Computed values

Boltzmann equation in the hybrid HSE06 run on MgGeO3 ilmenite, temperature: 300, grain: 20 finished: mean phonon thermal conductivity at 300 K from Boltzmann transport with the HSE06 hybrid functional = 16.29 W m⁻¹ K⁻¹, κL along the lowest-κ direction at 300 K (HSE06, BTE) = 13.92 W m⁻¹ K⁻¹, κL,max/κL,min at 300 K (HSE06, BTE) = 1.26, average phonon linewidth as a percentage of frequency at 300 K from a BTE calculation at the HSE06 level = 1.21 %, fractional contribution of the wave-like channel to κph at T = 300 K (BTE, HSE06 force constants) = 2.30 %, κl,avg (HSE06, T = 300 K, grain size 20 nm) = 5.62 W m⁻¹ K⁻¹
Boltzmann equation in the hybrid HSE06 run on tetragonal Mg2SnSiP4 [I-4], temperature: 300 finished: mean phonon thermal conductivity at 300 K from Boltzmann transport with the HSE06 hybrid functional = 17.30 W m⁻¹ K⁻¹, κL along the lowest-κ direction at 300 K (HSE06, BTE) = 17.13 W m⁻¹ K⁻¹, κL,max/κL,min at 300 K (HSE06, BTE) = 1.01, average phonon linewidth as a percentage of frequency at 300 K from a BTE calculation at the HSE06 level = 0.60 %, fractional contribution of the wave-like channel to κph at T = 300 K (BTE, HSE06 force constants) = 0.51 %